First-principles data

| formula | case | functional | remark | result |
|---|---|---|---|---|
| Al(N(CH3)2)3 adsorbed on Al/Co-terminated CoAl(110) | - | r²SCAN+rVV10//rev-vdW-DF2 | the same calculation in rev-vdW-DF2 missed its lab check; the slab's lower magnetic state isn't used | energy of adsorption (negative = exothermic) -2.65 eV; formation energy taking Al(s), CH4(g), NH3(g) and H2(g) as the reference states 3.07 eV |
| Mo(N(CH3)2)4 adsorbed on Mo(110) precovered with 4.6 O per nm² | slab cell with a surface area of 1.75 nm² | r²SCAN+rVV10//rev-vdW-DF2 | the same calculation in rev-vdW-DF2 missed its lab check on clean surfaces | energy of adsorption (negative = exothermic) -4.01 eV |
| HCOOH on the fluorinated (001) surface of monoclinic HfO2 carrying 7.6 bridging F atoms per nm² | undissociated, 0.95 molecules/nm² | RPBE-D3//r²SCAN+rVV10 | not checked against measurements; one of several forms of this termination; the surface is metastable, as it has a lower form | adsorption energy, defined as E(adsorbate/surface) − E(surface) − E(free adsorbate) -1.11 eV |
| adsorbed H2 on Ru(10-15) with preadsorbed C2H5 at 5.9 per nm² | slab cell with a surface area of 1.35 nm² | r²SCAN+rVV10//rev-vdW-DF2 | the same calculation in rev-vdW-DF2 missed its lab check on clean surfaces; the layer rearranges into a lower form than its reference; it may split as it lands; the search may have missed a lower arrangement of the layer | energy of adsorption (negative = exothermic) -0.42 eV; adsorption energy penalty vs. the clean surface (positive = weaker binding) 0.34 eV |
| COS on an a-Al2O3 surface with an OH density of 7.2 nm⁻² | undissociated, 0.90 molecules/nm² | HSE06-D3//r²SCAN+rVV10 | not checked against measurements; one small patch, and a learned potential made the glass; the surface is metastable, as it has a lower form | adsorption energy, defined as E(adsorbate/surface) − E(surface) − E(free adsorbate) -0.51 eV |
| H2S/m-ZrO2(-111) (clean surface) | undissociated, 0.75 molecules/nm² | RPBE-D3//r²SCAN+rVV10 | not checked against measurements; at best metastable, as a reacted form is lower in r2SCAN+rVV10 | adsorption energy, defined as E(adsorbate/surface) − E(surface) − E(free adsorbate) -0.67 eV |
| adsorbed TaCl5 on clean CoSi2(111) with a Si–Co–Si triple layer as the outermost layer | undissociated, 0.91 molecules/nm² | vdW-DF2 | not checked against measurements; at best metastable, as a reacted form is lower in r2SCAN+rVV10 | adsorption energy, defined as E(adsorbate/surface) − E(surface) − E(free adsorbate) -0.28 eV |
| 1,3-cyclohexadiene adsorbed on α-cristobalite SiO2(101) with 4.9 single silanols per nm² | undissociated, 0.61 molecules/nm² | rev-vdW-DF2//r²SCAN+rVV10 | the same calculation in r2SCAN+rVV10 missed its lab check | adsorption energy, defined as E(adsorbate/surface) − E(surface) − E(free adsorbate) -0.53 eV |
| SiF3CH3 adsorbed on Si-terminated C54-TiSi2(111) | - | RPBE//rev-vdW-DF2 | the same calculation in rev-vdW-DF2 missed its lab check | energy of adsorption (negative = exothermic) 0.11 eV; E_form using CH4, SiH4, HF and H2 gases as references -3.26 eV |
| Ga(tBu)3 adsorbed on bare Cu(111) | undissociated, 0.67 molecules/nm² | rev-vdW-DF2 | the same calculation in r2SCAN+rVV10 missed its lab check | adsorption energy, defined as E(adsorbate/surface) − E(surface) − E(free adsorbate) -0.84 eV |
| O3 adsorbed on bare NiSi(010), in the setting Pnma, whose b is the shortest axis | coverage 0.89 per nm², intact | r²SCAN+rVV10 | not checked against measurements; the thin slab distorts; the surface is metastable, as it has a lower form; at best metastable, as a reacted form is lower in r2SCAN+rVV10 | adsorption energy, defined as E(adsorbate/surface) − E(surface) − E(free adsorbate) -5.24 eV |
| CO on the 2×1 Si(100) surface, each dimer half OH- and half H-terminated, with the OH ends all on one side of the row | undissociated, 0.85 molecules/nm² | CCSD(T)-corrected RPA+rSE//r²SCAN+rVV10 | not checked against measurements; at best metastable, as a reacted form is lower in r2SCAN+rVV10 | adsorption energy, defined as E(adsorbate/surface) − E(surface) − E(free adsorbate) -0.19 eV |
| tricarbonyl(1,3-cyclohexadiene)ruthenium adsorbed on bare θ-TaN(0001), ending in Ta | undissociated, 1.12 molecules/nm² | vdW-DF2 | the same calculation in r2SCAN+rVV10 missed its lab check; the surface is metastable, as it has a lower form | adsorption energy, defined as E(adsorbate/surface) − E(surface) − E(free adsorbate) -4.88 eV |
| SiMe3(OH) adsorbed on bare Ir(111) | coverage 0.98 per nm², intact | rev-vdW-DF2 | the same calculation in r2SCAN+rVV10 missed its lab check | adsorption energy, defined as E(adsorbate/surface) − E(surface) − E(free adsorbate) -0.79 eV |
| CH3I adsorbed on the N/Ti-terminated TiN(100) surface | - | optB88-vdW//rev-vdW-DF2 | the same calculation in rev-vdW-DF2 missed its lab check | energy of adsorption (negative = exothermic) -0.61 eV; formation energy (gas-phase references: CH4, HI, H2) 0.02 eV |
| TiCl4 on bare WC(0001) (W termination) | undissociated, 1.14 molecules/nm² | rev-vdW-DF2 | the same calculation in r2SCAN+rVV10 missed its lab check; at best metastable, as a reacted form is lower in r2SCAN+rVV10 | adsorption energy, defined as E(adsorbate/surface) − E(surface) − E(free adsorbate) -2.49 eV |
| Al(NMe2)3 adsorbed on bare Ge(100), with buckled dimers (p(2×2)) | coverage 0.78 per nm², intact | rev-vdW-DF2//r²SCAN+rVV10 | the same calculation in r2SCAN+rVV10 missed its lab check; counts from the monomer, though the vapour can be largely dimers | adsorption energy, defined as E(adsorbate/surface) − E(surface) − E(free adsorbate) -2.22 eV |
| SiPh(OMe)3 adsorbed on 4H-SiC(0001), with one OH on each top Si atom | undissociated, 0.56 molecules/nm² | RPBE-D3//r²SCAN+rVV10 | not checked against measurements; an idealized termination | adsorption energy, defined as E(adsorbate/surface) − E(surface) − E(free adsorbate) -0.80 eV |
| CH3CCH bound to the silicon-terminated (10-11) face of hexagonal-phase MoSi2 | - | rev-vdW-DF2 | this method missed its lab check | energy of adsorption (negative = exothermic) -2.63 eV; ΔE_f [CH4(g)/H2(g) reference] 2.21 eV |
| SiH2Cl2 on (1×1)-H/Co(0001), H at fcc sites | undissociated, 1.19 molecules/nm² | vdW-DF2 | not checked against measurements | adsorption energy, defined as E(adsorbate/surface) − E(surface) − E(free adsorbate) -0.32 eV |
| O adatom on a bare Re(0001) slab | at an adsorbate coverage of 0.95 per square nanometre | RPBE | the same calculation in r2SCAN+rVV10 missed its lab check | adsorption energy, defined as E(adsorbate/surface) − E(surface) − E(free adsorbate) -6.18 eV; ΔE_ads relative to ½ O2(g) -3.28 eV |
| BCl3 adsorbed on hydroxylated bixbyite Y2O3(111), with 3.1 bridging OH per nm² | coverage 0.52 per nm², intact | HSE06-D3//r²SCAN+rVV10 | not checked against measurements | adsorption energy, defined as E(adsorbate/surface) − E(surface) − E(free adsorbate) -3.73 eV |
| HNMe2 adsorbed on β-Si3N4(0001) with 6.0 NH2 and 6.0 NH per nm² | undissociated, 0.67 molecules/nm² | RPA+rSE@PBEsol//r²SCAN+rVV10 | not checked against measurements | adsorption energy, defined as E(adsorbate/surface) − E(surface) − E(free adsorbate) -0.37 eV |
| Rh(211) with adsorbed PH3 | - | r²SCAN+rVV10//rev-vdW-DF2 | the same calculation in rev-vdW-DF2 missed its lab check; the slab's lower magnetic state isn't used | energy of adsorption (negative = exothermic) -1.95 eV |
| W(110) with adsorbed WF5 | - | optB88-vdW//rev-vdW-DF2 | the same calculation in rev-vdW-DF2 missed its lab check | energy of adsorption (negative = exothermic) -3.90 eV; formation energy w.r.t. W(s) + HF(g) + H2(g) -5.14 eV |
| AlMe3 adsorbed on a free monolayer of WS2 | undissociated, 0.72 molecules/nm² | RPA+rSE@PBEsol//r²SCAN+rVV10 | not checked against measurements; counts from the monomer, though the vapour can be largely dimers | adsorption energy, defined as E(adsorbate/surface) − E(surface) − E(free adsorbate) -0.53 eV |
| C2H6 adsorbed on Pt(111) | - | rev-vdW-DF2 | this method missed its lab check | energy of adsorption (negative = exothermic) -0.29 eV; ΔE_f [CH4(g)/H2(g) reference] 0.42 eV |
| HfCl4 adsorbed on InP(100)-(2×2), ending in P dimers with one H each | coverage 0.72 per nm², intact | r²SCAN+rVV10 | not checked against measurements | adsorption energy, defined as E(adsorbate/surface) − E(surface) − E(free adsorbate) -1.24 eV |